Relaxed structures from a DFT study of these cases:
- an O vacancy with added F near the interface of amorphous SiO2 on monolayer MoS2
- an O vacancy near the interface of amorphous SiO2 on monolayer MoS2

They can include metastable forms and reference structures, such as a clean host or a free molecule. Learned potentials proposed many of the starting structures, and made any amorphous part.

A periodic cell (FH8Mo16O85S32Si41, charge +1), relaxed in r2SCAN+rVV10:
183
Lattice="12.6898 0 0 0 10.9897 0 0 0 22.2049" pbc="T T T"
S 2.422 2.726 1.52
S 5.598 2.72 1.519
S 8.772 2.713 1.518
S 11.943 2.719 1.518
S 0.841 5.473 1.524
S 4.009 5.464 1.526
S 7.181 5.46 1.525
S 10.359 5.466 1.521
S 5.597 8.212 1.525
S 8.772 8.22 1.525
S 11.934 8.208 1.532
S 0.836 10.961 1.526
S 4.006 10.962 1.519
S 7.179 10.96 1.519
S 10.355 10.955 1.519
S 2.433 8.211 1.554
Mo 0.841 1.804 3.077
Mo 4.012 1.807 3.072
Mo 7.184 1.802 3.076
Mo 10.356 1.799 3.076
Mo 5.595 4.547 3.081
Mo 8.773 4.543 3.075
Mo 2.425 4.553 3.085
Mo 11.944 4.554 3.074
Mo 0.834 7.296 3.09
Mo 4.017 7.29 3.088
Mo 7.191 7.295 3.076
Mo 10.35 7.296 3.083
Mo 8.763 10.042 3.078
Mo 11.94 10.043 3.082
Mo 2.425 10.054 3.088
Mo 5.594 10.05 3.078
S 2.426 2.717 4.635
S 5.597 2.716 4.635
S 8.772 2.713 4.635
S 11.946 2.727 4.619
S 0.833 5.465 4.644
S 4.013 5.46 4.644
S 7.188 5.461 4.633
S 10.352 5.46 4.628
S 2.427 8.216 4.643
S 5.607 8.209 4.625
S 8.764 8.211 4.639
S 11.935 8.211 4.645
S 0.834 10.966 4.642
S 4.01 10.977 4.63
S 7.178 10.964 4.636
S 10.344 10.952 4.62
H 4.87 8.82 6.777
H 11.669 6.673 7.045
O 11.122 1.284 7.205
O 4.591 9.53 7.368
H 10.778 0.422 7.486
O 10.965 3.956 7.675
O 10.977 6.649 7.717
H 10.243 8.477 7.672
O 9.727 9.286 7.809
F 0.57 2.687 7.974
O 7.185 9.886 7.998
Si 11.468 2.522 8.118
Si 5.639 10.098 8.447
Si 10.797 5.309 8.614
O 5.26 0.669 8.679
Si 8.408 9.124 8.742
O 3.066 2.144 8.871
O 8.054 7.577 9.055
O 9.308 5.3 9.214
Si 1.579 2.301 9.365
O 5.479 3.169 9.413
Si 4.576 1.85 9.507
O 6.587 5.451 9.465
O 11.368 2.287 9.695
O 11.976 5.174 9.711
O 0.845 0.922 9.757
Si 8.016 6.141 9.767
O 5.531 9.333 9.864
O 4.018 5.145 10.25
O 8.669 9.835 10.17
O 1.238 3.513 10.334
Si 5.514 4.544 10.268
O 1.634 6.096 10.423
O 11.13 10.761 10.427
Si 12.079 1.059 10.524
Si 0.536 4.956 10.703
O 3.688 7.673 10.686
Si 3.124 6.227 11.043
O 9.09 1.262 11.143
O 4.386 1.581 11.086
Si 4.523 8.975 11.058
Si 9.628 10.712 11.088
O 3.454 10.174 11.276
O 8.099 6.111 11.381
O 5.851 4.388 11.85
O 12.42 1.496 12.029
O 10.536 6.006 11.979
Si 3.734 0.532 12.134
O 9.111 3.696 12.172
O 0.143 5.031 12.276
O 6.944 2.163 12.395
Si 8.567 2.181 12.384
Si 9.115 5.323 12.357
O 5.428 8.777 12.39
O 0.72 10.105 12.512
O 2.336 1.186 12.617
O 9.695 10.126 12.594
O 3.094 5.989 12.651
O 12.503 7.644 12.741
Si 0.831 0.686 12.919
Si 11.845 6.178 12.912
Si 6.026 3.325 13.056
O 4.738 0.116 13.331
Si 0.671 8.797 13.47
O 7.266 10.38 13.533
Si 5.751 9.851 13.57
O 9.03 1.381 13.734
O 4.618 2.812 13.68
O 2.192 8.255 13.682
Si 8.812 10.749 13.828
O 8.831 5.644 13.9
Si 2.752 6.767 14.037
O 6.849 3.924 14.323
O 11.364 6.04 14.449
O 0.456 0.901 14.456
O 1.56 6.043 14.89
O 4.113 6.866 14.92
O 0.034 9.307 14.882
O 5.505 9.134 14.98
Si 9.855 6.088 15.07
Si 4.018 2.875 15.198
O 2.779 3.878 15.189
O 9.306 10.141 15.217
O 9.28 7.526 15.523
Si 0.251 10.752 15.601
O 3.512 1.426 15.697
Si 6.73 3.696 15.931
Si 4.785 7.991 15.871
Si 1.768 4.849 15.981
O 5.152 3.445 16.214
O 9.872 5.035 16.29
Si 9.204 8.941 16.296
O 7.566 2.379 16.398
O 11.717 0.249 16.486
O 0.474 3.972 16.453
O 1.603 10.723 16.473
O 3.628 8.715 16.738
O 7.322 4.944 16.784
O 5.896 7.422 16.921
Si 2.648 0.873 16.952
O 7.821 9.165 17.131
O 2.421 5.466 17.334
O 10.492 8.949 17.25
Si 8.799 4.949 17.503
O 9.57 1.152 17.585
O 1.861 2.086 17.667
Si 8.325 2.135 17.827
Si 0.58 3.081 17.836
Si 11.126 0.866 17.855
O 3.635 0.128 17.986
Si 6.634 8.431 17.985
Si 3.822 9.513 18.143
O 11.946 2.229 18.185
O 8.913 3.569 18.332
O 9.111 6.202 18.444
O 5.407 9.358 18.556
O 12.633 8.546 18.721
Si 11.117 9.12 18.732
H 6.746 0.835 18.787
Si 2.085 5.284 18.931
O 7.308 1.596 18.958
O 0.944 4.114 19.028
O 11.224 10.726 19.024
O 2.679 8.953 19.132
O 7.366 7.84 19.299
H 3.908 4.122 19.524
O 1.524 6.644 19.558
Si 8.852 7.253 19.65
Si 1.283 8.238 19.597
O 10.067 8.341 19.706
O 3.422 4.915 19.761
O 8.836 6.55 21.097
O 0.906 8.775 21.07
H 8.074 6.02 21.349
H 1.593 8.728 21.747

A periodic cell (FH8Mo16O85S32Si41, charge +1), relaxed in r2SCAN+rVV10:
183
Lattice="12.6898 0 0 0 10.9897 0 0 0 22.2049" pbc="T T T"
S 0.713 0.085 1.536
S 3.888 0.089 1.527
S 7.065 0.087 1.535
S 10.235 0.081 1.544
S 2.3 2.84 1.53
S 5.481 2.834 1.528
S 8.655 2.832 1.535
S 11.822 2.837 1.533
S 0.717 5.585 1.54
S 3.888 5.577 1.53
S 7.071 5.577 1.532
S 10.247 5.578 1.549
S 5.48 8.329 1.531
S 8.656 8.342 1.544
S 11.813 8.324 1.546
S 2.306 8.328 1.558
Mo 0.719 1.918 3.089
Mo 3.892 1.923 3.08
Mo 7.065 1.919 3.09
Mo 10.239 1.921 3.092
Mo 2.306 4.667 3.094
Mo 5.477 4.664 3.085
Mo 8.656 4.661 3.094
Mo 11.825 4.665 3.098
Mo 0.713 7.412 3.102
Mo 3.895 7.405 3.088
Mo 7.072 7.411 3.084
Mo 10.232 7.412 3.102
Mo 2.305 10.17 3.094
Mo 5.474 10.167 3.087
Mo 8.64 10.158 3.102
Mo 11.826 10.156 3.099
S 3.89 0.103 4.638
S 10.229 0.083 4.639
S 2.307 2.833 4.644
S 5.476 2.835 4.643
S 11.829 2.836 4.642
S 3.896 5.578 4.647
S 7.064 5.579 4.642
S 2.31 8.332 4.649
S 5.483 8.322 4.627
S 0.722 0.091 4.653
S 7.052 0.092 4.652
S 8.651 2.832 4.652
S 0.719 5.581 4.659
S 10.233 5.576 4.655
S 8.639 8.322 4.653
S 11.819 8.326 4.662
H 4.63 8.865 6.718
H 10.897 0.607 6.771
H 11.862 6.528 7.227
O 11.371 1.187 7.384
O 4.47 9.56 7.367
O 10.902 3.843 7.746
H 10.249 8.194 7.688
O 9.697 8.992 7.688
O 7.134 9.601 7.804
O 11.128 6.516 7.852
F 9.049 2.072 8.217
Si 10.605 2.325 8.213
Si 5.66 9.951 8.372
Si 8.391 8.972 8.626
O 5.451 0.539 8.725
Si 10.873 5.153 8.707
O 8.069 7.488 9.178
O 9.393 5.244 9.345
O 3.206 1.851 9.417
O 5.608 3.043 9.511
O 6.655 5.351 9.538
Si 4.825 1.664 9.658
O 11.192 2.234 9.735
O 0.767 0.874 9.775
O 12.035 4.967 9.823
O 5.57 9.115 9.761
Si 8.079 6.048 9.863
O 8.568 9.905 9.937
O 4.065 5.009 10.241
Si 1.889 1.901 10.3
Si 5.576 4.447 10.317
Si 11.949 1.001 10.419
O 11.044 10.665 10.423
O 1.675 5.928 10.489
O 1.314 3.34 10.643
O 3.733 7.526 10.749
Si 0.579 4.793 10.825
Si 4.595 8.834 10.989
Si 9.5 10.656 10.976
O 9.009 1.212 11.119
Si 3.174 6.066 11.068
O 3.528 10.067 11.12
O 4.863 1.311 11.254
O 8.138 5.995 11.485
O 2.303 1.199 11.943
O 5.829 4.347 11.919
Si 3.841 0.361 12.029
O 12.336 1.345 11.991
O 10.602 6.01 12.04
O 9.291 3.62 12.191
O 5.481 8.788 12.348
Si 8.662 2.141 12.403
O 0.184 4.967 12.397
Si 9.223 5.241 12.407
O 0.93 10.006 12.4
O 9.424 9.974 12.45
O 7.06 2.227 12.546
Si 0.852 0.586 12.725
O 3.178 5.827 12.682
O 12.603 7.601 12.745
Si 11.912 6.156 12.972
Si 6.084 3.347 13.157
Si 0.832 8.728 13.416
O 4.431 10.902 13.447
O 2.331 8.148 13.637
Si 5.672 9.805 13.603
O 7.106 10.527 13.591
O 9.144 1.264 13.7
O 4.718 2.725 13.795
Si 8.721 10.673 13.751
O 8.962 5.481 13.969
Si 2.841 6.649 14.04
O 0.884 0.856 14.29
O 6.83 4.061 14.407
O 11.445 6.077 14.52
O 0.214 9.339 14.791
O 1.628 5.989 14.91
O 4.179 6.749 14.954
O 5.539 9.013 14.976
Si 9.938 6.001 15.139
O 9.249 9.979 15.085
Si 4.133 2.858 15.317
O 2.886 3.85 15.258
Si 0.459 10.783 15.489
O 9.253 7.389 15.596
O 3.656 1.412 15.838
Si 4.834 7.887 15.899
Si 6.807 3.739 16
Si 1.845 4.815 16.021
O 11.863 0.353 16.24
Si 9.22 8.863 16.246
O 7.647 2.385 16.343
O 5.241 3.469 16.335
O 10.01 4.957 16.365
O 0.565 3.906 16.454
O 1.71 10.723 16.485
O 3.692 8.638 16.765
O 7.455 4.926 16.894
O 5.966 7.335 16.927
Si 2.752 0.838 17.049
O 10.583 8.949 17.095
O 7.876 9.12 17.136
O 9.669 1.068 17.382
O 2.45 5.451 17.386
Si 8.945 4.85 17.586
Si 11.232 0.833 17.662
Si 8.43 2.031 17.736
O 1.94 2.041 17.75
Si 0.645 3.035 17.848
Si 6.71 8.343 17.986
O 3.698 0.035 18.072
O 11.992 2.192 18.107
Si 3.891 9.415 18.184
O 9.03 3.423 18.336
H 6.89 0.647 18.649
O 9.29 6.048 18.583
O 0.033 8.461 18.587
Si 11.223 9.08 18.578
O 5.48 9.251 18.581
O 7.44 1.409 18.845
O 11.385 10.687 18.813
O 0.96 4.071 19.046
Si 2.104 5.24 18.981
O 2.744 8.841 19.157
O 7.477 7.722 19.257
H 3.913 4.06 19.593
O 1.528 6.585 19.626
Si 1.306 8.182 19.574
O 10.161 8.347 19.57
Si 8.983 7.223 19.653
O 3.435 4.862 19.812
O 0.832 8.797 20.985
O 8.984 6.688 21.167
H 8.22 6.194 21.485
H 1.446 8.761 21.73

A periodic cell (FH8Mo16O85S32Si41, charge +1), relaxed in r2SCAN+rVV10:
183
Lattice="12.6898 0 0 0 10.9897 0 0 0 22.2049" pbc="T T T"
S 0.779 0.257 1.502
S 3.955 0.263 1.491
S 7.134 0.26 1.498
S 10.305 0.255 1.51
S 2.366 3.012 1.495
S 5.546 3.007 1.492
S 8.721 3.006 1.497
S 11.888 3.01 1.498
S 3.954 5.749 1.493
S 7.133 5.747 1.5
S 0.784 5.76 1.504
S 10.318 5.752 1.515
S 2.372 8.502 1.521
S 5.547 8.503 1.491
S 8.727 8.514 1.503
S 11.88 8.501 1.515
Mo 3.958 2.095 3.046
Mo 3.963 7.577 3.049
Mo 7.14 7.585 3.043
Mo 5.543 10.339 3.05
Mo 0.785 2.09 3.054
Mo 7.131 2.093 3.053
Mo 10.302 2.094 3.057
Mo 2.372 4.84 3.058
Mo 5.542 4.836 3.05
Mo 8.723 4.835 3.057
Mo 11.893 4.84 3.062
Mo 0.78 7.586 3.068
Mo 10.3 7.586 3.067
Mo 2.374 10.343 3.058
Mo 8.712 10.332 3.064
Mo 11.892 10.331 3.071
S 0.793 0.263 4.617
S 3.959 0.275 4.603
S 7.122 0.265 4.615
S 10.298 0.26 4.615
S 2.373 3.005 4.61
S 5.542 3.008 4.607
S 8.714 3.008 4.613
S 11.891 3.012 4.601
S 10.301 5.75 4.62
S 0.786 5.754 4.623
S 3.962 5.752 4.611
S 7.131 5.754 4.605
S 2.378 8.505 4.612
S 5.553 8.494 4.586
S 8.706 8.497 4.614
S 11.886 8.498 4.63
H 4.581 8.932 6.658
H 9.531 0.803 6.973
F 12.112 1.57 7.242
H 11.82 6.451 7.28
O 4.455 9.625 7.317
O 9.542 1.422 7.713
O 10.844 3.796 7.737
H 10.229 8.135 7.728
O 9.676 8.933 7.717
O 7.115 9.54 7.811
O 11.101 6.45 7.921
Si 10.902 2.213 8.031
Si 5.639 9.907 8.364
Si 8.367 8.92 8.65
Si 10.823 5.069 8.74
O 5.48 0.482 8.793
O 8.056 7.44 9.22
O 3.212 1.785 9.442
O 9.344 5.169 9.374
O 5.597 2.999 9.55
O 11.269 2.079 9.614
O 6.616 5.322 9.578
Si 4.83 1.612 9.701
O 5.487 8.994 9.699
O 0.805 0.735 9.811
O 11.979 4.836 9.856
Si 8.05 5.998 9.898
O 8.53 9.87 9.95
Si 1.891 1.81 10.319
O 4.035 4.965 10.26
Si 11.97 0.882 10.41
Si 5.546 4.405 10.352
O 11.044 10.562 10.416
O 1.626 5.831 10.495
O 1.282 3.239 10.648
Si 0.539 4.689 10.842
O 3.642 7.481 10.781
Si 4.551 8.768 10.966
Si 9.499 10.606 10.967
O 9.058 1.179 11.111
Si 3.119 6.003 11.083
O 3.52 10.03 11.108
O 4.853 1.268 11.299
O 8.12 5.938 11.521
O 2.295 1.136 11.973
O 12.319 1.261 11.982
O 5.791 4.301 11.954
Si 3.832 0.3 12.052
O 10.592 5.973 12.061
O 9.312 3.572 12.202
O 5.478 8.733 12.3
Si 8.676 2.094 12.397
O 0.154 4.875 12.416
Si 9.22 5.19 12.428
O 0.93 9.935 12.418
O 9.421 9.929 12.442
O 7.07 2.189 12.511
Si 0.837 0.516 12.735
O 3.128 5.758 12.695
O 12.622 7.52 12.762
Si 11.908 6.086 12.99
Si 6.084 3.279 13.166
Si 0.83 8.66 13.438
O 4.419 10.809 13.461
Si 5.675 9.722 13.577
O 7.095 10.469 13.567
O 9.128 1.211 13.7
O 2.33 8.087 13.675
Si 8.71 10.618 13.742
O 4.727 2.642 13.813
O 8.96 5.413 13.993
Si 2.826 6.579 14.06
O 0.854 0.795 14.298
O 6.839 3.973 14.421
O 11.443 6.013 14.538
O 0.195 9.275 14.803
O 1.618 5.922 14.939
O 5.574 8.897 14.933
O 4.176 6.661 14.958
O 9.234 9.917 15.074
Si 9.936 5.938 15.161
Si 4.133 2.788 15.33
O 2.89 3.788 15.268
Si 0.439 10.721 15.499
O 9.25 7.328 15.608
O 3.64 1.345 15.846
Si 4.846 7.809 15.881
Si 6.809 3.658 16.016
Si 1.846 4.743 16.042
O 11.846 0.295 16.25
Si 9.211 8.809 16.243
O 5.241 3.394 16.349
O 7.644 2.304 16.366
O 10.011 4.899 16.39
O 0.565 3.834 16.471
O 1.693 10.659 16.491
O 3.712 8.595 16.725
O 7.456 4.848 16.907
O 5.966 7.264 16.924
Si 2.737 0.77 17.057
O 10.573 8.904 17.092
O 7.865 9.066 17.128
O 9.658 0.985 17.416
O 2.451 5.373 17.41
Si 8.942 4.778 17.608
Si 11.225 0.764 17.681
O 1.931 1.969 17.769
Si 8.424 1.957 17.762
Si 0.637 2.965 17.866
Si 6.706 8.28 17.978
O 11.981 2.127 18.122
O 3.685 10.955 18.076
Si 3.891 9.345 18.162
O 9.031 3.349 18.352
O 9.28 5.968 18.615
O 0.027 8.376 18.566
Si 11.223 9.011 18.573
O 5.475 9.186 18.572
H 6.882 0.581 18.685
O 11.4 10.614 18.824
O 7.429 1.347 18.874
Si 2.095 5.167 19.004
O 0.951 3.999 19.066
O 2.745 8.743 19.117
O 7.475 7.665 19.249
H 3.897 3.986 19.64
O 1.511 6.513 19.641
Si 1.302 8.11 19.555
O 10.162 8.278 19.562
Si 8.976 7.166 19.66
O 3.42 4.793 19.846
O 0.839 8.763 20.952
O 8.961 6.667 21.184
H 8.179 6.212 21.519
H 1.466 8.773 21.687

A periodic cell (FH8Mo16O85S32Si41, net moment 1 μB), relaxed in r2SCAN+rVV10:
183
Lattice="12.6898 0 0 0 10.9897 0 0 0 22.2049" pbc="T T T"
S 10.334 0.048 1.544
S 0.816 0.051 1.55
S 3.984 0.053 1.544
S 7.157 0.054 1.54
S 2.403 2.803 1.549
S 5.578 2.797 1.546
S 8.752 2.795 1.55
S 3.989 5.539 1.549
S 5.577 8.289 1.549
S 8.753 8.297 1.546
S 11.925 2.798 1.551
S 0.822 5.549 1.552
S 7.167 5.535 1.551
S 10.346 5.541 1.562
S 2.408 8.29 1.579
S 11.914 8.289 1.557
Mo 0.821 1.878 3.102
Mo 3.99 1.884 3.098
Mo 7.161 1.88 3.1
Mo 10.335 1.878 3.103
Mo 2.406 4.631 3.108
Mo 5.574 4.625 3.102
Mo 8.751 4.621 3.107
Mo 11.933 4.63 3.106
Mo 0.81 7.372 3.115
Mo 3.992 7.363 3.105
Mo 7.173 7.371 3.095
Mo 10.331 7.381 3.104
Mo 2.403 10.134 3.108
Mo 5.572 10.133 3.095
Mo 8.737 10.121 3.094
Mo 11.92 10.124 3.102
S 10.317 0.036 4.632
S 11.93 2.799 4.645
S 10.34 5.546 4.648
S 5.584 8.289 4.632
S 0.816 0.051 4.661
S 3.99 0.062 4.65
S 7.156 0.051 4.652
S 2.408 2.796 4.657
S 5.577 2.795 4.655
S 8.749 2.789 4.659
S 0.823 5.543 4.668
S 3.994 5.539 4.661
S 7.164 5.542 4.653
S 2.407 8.294 4.659
S 8.742 8.293 4.655
S 11.916 8.298 4.663
H 4.947 8.929 6.645
H 10.883 6.395 6.685
O 11.24 1.187 7.213
H 10.779 0.359 7.415
O 4.646 9.42 7.425
O 10.982 6.558 7.643
O 10.954 3.886 7.671
H 10.342 8.484 7.665
O 9.802 9.271 7.835
F 0.606 2.66 7.94
O 7.25 9.854 8.018
Si 11.502 2.464 8.086
Si 5.697 10.057 8.447
Si 10.794 5.256 8.582
O 5.313 0.636 8.665
Si 8.474 9.082 8.745
O 3.111 2.127 8.849
O 8.121 7.532 9.053
O 9.32 5.213 9.242
Si 1.616 2.292 9.319
O 5.521 3.133 9.412
Si 4.617 1.813 9.481
O 6.601 5.437 9.464
O 0.901 0.911 9.744
O 11.412 2.257 9.675
O 11.988 5.191 9.675
Si 8.046 6.096 9.762
O 5.593 9.34 9.896
O 4.033 5.092 10.248
O 8.732 9.779 10.186
O 1.263 3.514 10.276
Si 5.538 4.512 10.256
O 1.663 6.094 10.404
O 11.188 10.735 10.431
Si 12.131 1.039 10.502
Si 0.556 4.953 10.649
O 3.759 7.628 10.667
Si 3.155 6.198 11.024
O 9.134 1.224 11.137
O 4.413 1.532 11.061
Si 4.572 8.939 11.058
Si 9.686 10.677 11.085
O 3.482 10.119 11.289
O 8.116 6.075 11.382
O 5.88 4.358 11.84
O 12.472 1.479 12.01
O 10.556 5.987 11.964
Si 3.773 0.492 12.119
O 9.149 3.664 12.167
O 0.168 5.011 12.229
Si 9.142 5.292 12.346
O 6.981 2.131 12.375
Si 8.604 2.147 12.37
O 5.459 8.73 12.402
O 0.751 10.08 12.499
O 2.382 1.147 12.621
O 3.118 5.97 12.636
O 9.754 10.102 12.599
O 12.532 7.619 12.724
Si 0.87 0.66 12.904
Si 11.876 6.15 12.883
Si 6.064 3.292 13.038
O 4.791 0.089 13.312
Si 0.698 8.771 13.455
O 7.313 10.335 13.522
Si 5.792 9.818 13.564
O 9.059 1.353 13.727
O 4.657 2.778 13.665
O 2.217 8.228 13.677
Si 8.855 10.719 13.822
O 8.869 5.609 13.893
Si 2.787 6.743 14.025
O 6.89 3.887 14.305
O 0.483 0.875 14.439
O 11.406 6.002 14.424
O 1.606 6.013 14.888
O 4.152 6.847 14.901
O 0.057 9.281 14.865
O 5.539 9.12 14.984
Si 9.9 6.059 15.054
Si 4.06 2.843 15.184
O 2.817 3.842 15.173
O 9.343 10.118 15.215
O 9.333 7.503 15.499
Si 0.285 10.725 15.584
O 3.557 1.393 15.683
Si 6.773 3.665 15.914
Si 4.822 7.965 15.864
Si 1.816 4.815 15.976
O 5.195 3.417 16.194
O 9.92 5.015 16.281
Si 9.25 8.91 16.288
O 7.607 2.349 16.387
O 0.516 3.943 16.445
O 1.647 10.688 16.44
O 11.761 0.226 16.478
O 3.662 8.676 16.737
O 7.368 4.917 16.759
Si 2.688 0.835 16.932
O 5.936 7.391 16.908
O 7.865 9.125 17.121
O 10.541 8.922 17.235
O 2.476 5.419 17.328
Si 8.84 4.928 17.491
O 9.61 1.124 17.572
O 1.893 2.043 17.645
Si 11.164 0.837 17.848
Si 8.366 2.109 17.818
Si 0.621 3.047 17.826
O 3.671 0.093 17.968
Si 6.674 8.397 17.978
Si 3.858 9.479 18.14
O 11.982 2.202 18.174
O 8.957 3.544 18.312
O 9.144 6.184 18.427
O 5.447 9.329 18.54
O 12.68 8.524 18.701
Si 11.16 9.088 18.723
H 6.822 0.788 18.817
O 7.35 1.579 18.95
Si 2.134 5.245 18.928
O 0.996 4.071 19.019
O 11.26 10.696 19.012
O 2.715 8.929 19.129
O 7.401 7.812 19.293
O 1.567 6.616 19.518
Si 1.32 8.207 19.597
H 3.826 3.998 19.734
Si 8.885 7.22 19.652
O 10.104 8.307 19.683
O 3.463 4.885 19.766
O 8.883 6.507 21.083
O 0.922 8.726 21.061
H 8.084 6.137 21.473
H 1.545 8.626 21.796

A periodic cell (FH8Mo16O85S32Si41, net moment 1 μB), relaxed in r2SCAN+rVV10:
183
Lattice="12.6898 0 0 0 10.9897 0 0 0 22.2049" pbc="T T T"
S 0.848 0.183 1.494
S 4.026 0.186 1.484
S 7.206 0.186 1.498
S 10.37 0.18 1.514
S 2.437 2.934 1.488
S 5.624 2.927 1.49
S 8.794 2.933 1.508
S 11.958 2.934 1.5
S 0.85 5.679 1.5
S 4.028 5.667 1.483
S 7.214 5.669 1.508
S 10.387 5.675 1.53
S 2.436 8.427 1.508
S 5.623 8.426 1.492
S 8.795 8.437 1.512
S 11.941 8.421 1.516
Mo 0.856 2.012 3.047
Mo 4.029 2.019 3.036
Mo 2.442 4.762 3.046
Mo 5.613 4.755 3.044
Mo 4.027 7.499 3.034
Mo 7.21 7.507 3.049
Mo 2.44 10.267 3.046
Mo 5.611 10.267 3.041
Mo 7.201 2.013 3.055
Mo 10.378 2.021 3.058
Mo 8.795 4.755 3.071
Mo 11.97 4.757 3.066
Mo 0.847 7.507 3.059
Mo 10.368 7.514 3.072
Mo 8.772 10.254 3.066
Mo 11.966 10.253 3.06
S 0.865 0.186 4.606
S 4.025 0.199 4.589
S 7.185 0.187 4.611
S 10.37 0.178 4.595
S 2.446 2.93 4.595
S 5.61 2.93 4.6
S 8.787 2.922 4.618
S 11.973 2.927 4.607
S 0.868 5.677 4.613
S 4.03 5.676 4.594
S 7.195 5.675 4.605
S 10.384 5.677 4.62
S 2.448 8.427 4.593
S 5.611 8.421 4.576
S 8.774 8.421 4.617
S 11.962 8.427 4.622
H 4.704 8.987 6.545
H 11.012 0.679 6.622
H 10.998 6.266 6.825
O 4.476 9.508 7.329
O 11.38 1.138 7.398
O 10.786 3.781 7.745
O 11.028 6.421 7.787
H 10.27 8.18 7.779
O 9.705 8.97 7.789
O 7.129 9.577 7.84
F 9.011 1.936 8.216
Si 10.556 2.249 8.196
Si 5.634 9.908 8.356
O 5.415 0.493 8.747
Si 10.775 5.097 8.69
Si 8.367 8.93 8.671
O 8.03 7.436 9.196
O 3.161 1.814 9.423
O 9.316 5.158 9.401
O 5.558 3.006 9.533
O 6.579 5.327 9.568
Si 4.781 1.621 9.664
O 11.146 2.178 9.725
O 5.496 9.06 9.738
O 0.725 0.82 9.782
O 11.956 4.958 9.801
Si 8.016 6 9.885
O 8.507 9.835 10.011
Si 1.835 1.867 10.289
Si 5.51 4.408 10.339
O 3.993 4.956 10.267
Si 11.902 0.951 10.413
O 10.998 10.613 10.438
O 1.611 5.894 10.486
O 1.239 3.303 10.613
Si 0.503 4.761 10.792
O 3.678 7.48 10.78
Si 4.542 8.794 10.979
Si 9.462 10.611 11.008
O 8.977 1.171 11.144
Si 3.103 6.023 11.081
O 3.473 10.026 11.123
O 4.811 1.271 11.263
O 8.065 5.961 11.513
O 2.253 1.167 11.945
O 5.762 4.309 11.943
Si 3.787 0.321 12.03
O 12.285 1.303 11.988
O 10.536 5.994 12.043
O 9.242 3.59 12.209
O 5.446 8.764 12.331
Si 8.615 2.11 12.415
O 0.113 4.928 12.37
Si 9.165 5.212 12.418
O 0.891 9.969 12.408
O 7.01 2.191 12.536
O 9.408 9.952 12.494
Si 0.804 0.551 12.724
O 3.092 5.781 12.696
O 12.56 7.566 12.742
Si 11.859 6.122 12.958
Si 6.038 3.303 13.171
Si 0.781 8.693 13.424
O 4.381 10.859 13.449
Si 5.632 9.77 13.594
O 7.063 10.499 13.59
O 9.085 1.247 13.725
O 2.275 8.107 13.663
O 4.677 2.683 13.821
Si 8.676 10.652 13.777
O 8.919 5.452 13.984
Si 2.789 6.607 14.059
O 0.833 0.825 14.289
O 6.807 4.001 14.415
O 11.41 6.039 14.51
O 0.153 9.311 14.791
O 4.146 6.706 14.944
O 1.595 5.951 14.956
O 5.512 8.963 14.961
Si 9.908 5.972 15.143
O 9.191 9.964 15.117
Si 4.102 2.822 15.348
O 2.85 3.809 15.294
Si 0.421 10.752 15.493
O 9.235 7.367 15.594
O 3.635 1.374 15.874
Si 4.807 7.843 15.89
Si 6.78 3.698 16.014
Si 1.82 4.779 16.068
O 11.842 0.332 16.264
O 5.215 3.445 16.346
Si 9.184 8.832 16.264
O 7.606 2.339 16.372
O 9.991 4.929 16.368
O 0.536 3.877 16.5
O 1.69 10.671 16.462
O 3.665 8.596 16.749
O 7.441 4.891 16.888
O 5.936 7.289 16.918
Si 2.714 0.785 17.066
O 10.551 8.928 17.103
O 7.84 9.067 17.156
O 9.639 1.034 17.396
O 2.431 5.413 17.431
Si 8.926 4.82 17.591
Si 11.2 0.802 17.687
O 1.878 1.969 17.76
Si 8.403 1.998 17.761
Si 0.613 2.991 17.887
Si 6.672 8.285 17.997
O 11.947 2.166 18.138
O 3.645 10.957 18.089
Si 3.849 9.349 18.185
O 9.016 3.393 18.337
O 9.268 6.026 18.574
O 12.68 8.42 18.596
Si 11.183 9.046 18.594
O 5.436 9.187 18.585
H 6.806 0.682 18.696
O 11.353 10.652 18.83
O 7.437 1.379 18.887
Si 2.072 5.2 19.022
O 0.941 4.018 19.087
O 2.708 8.741 19.138
O 7.432 7.661 19.269
Si 1.258 8.132 19.591
O 10.11 8.317 19.57
O 3.455 4.785 19.738
O 1.437 6.529 19.659
Si 8.945 7.178 19.669
H 3.512 4.78 20.698
O 0.813 8.794 20.982
O 8.974 6.628 21.166
H 8.204 6.22 21.579
H 1.412 8.764 21.742
